| crystal | symmetry | functional | result |
|---|---|---|---|
| Hf2TiTaAl3 | P6mm | fully quasi-harmonic phonons in HSE06 (with r2SCAN's k-mesh correction) | mean linear thermal expansivity at T = 300 K from fully quasi-harmonic HSE06 phonons 7.7 ×10⁻⁶ K⁻¹ |
| CrZrV2O6 | R3 | HSE06 | mean linear thermal expansivity at T = 300 K from fully quasi-harmonic HSE06 phonons 5.5 ×10⁻⁶ K⁻¹; HSE06 share of the thermal expansion from γ > 0 modes offset by γ < 0 modes at 300 K 1 % |